Formula	Space group	System	Method	Remark	Computed Eg [eV]	expt.
chalcopyrite MgSnAs2	I-42d	-	GLLB-SC	-	1.16	-
SnGeO4	Cmmm	+3% (001) biaxial strain	GW (G₀W₀@PBE)	-	2.32	-
MnFeNi2	C2/m	+1% uniaxial strain along [100]	DFT (PBE)	not the ground state	0.00	-
2H-CuAlO2	P63/mmc	-3% uniaxial strain along [0001]	GLLB-SC	-	3.77	-
alpha-quartz silica	P3_221	at 3 GPa	DFT (PBE)	-	5.89	SiO2 (quartz, P3121) at ambient pressure: band gap = 9.0 eV (approximate)
CdHgBr4	C2/m	-	GLLB-SC	-	3.23	-
HZO (HfZrO4)	I-4m2	-	HSE06@PBE	-	6.07	-
cubic barium zirconate	-	+1.2% uniaxial deformation along [001]	PBE0@PBE	-	5.70	unstrained BaZrO3 (cubic perovskite, Pm-3m): band gap = 5.3 eV
β-chromium phosphate	Cmcm	+3% (001) biaxial strain	PBE0	not the ground state	4.21	-
titanium dioxide (TiO2)	Fd-3m	-	DFT (PBE)	-	3.43	TiO2 (anatase, I41/amd): band gap = 3.2 eV (bulk)
Mg3Zn5O8	Pm	-1% uniaxial deformation along [001]	HSE06@PBE	-	3.43	-
GeSn3O4	P4mm	cell parameters taken from CdSn3O4	HSE06@PBE	-	1.66	-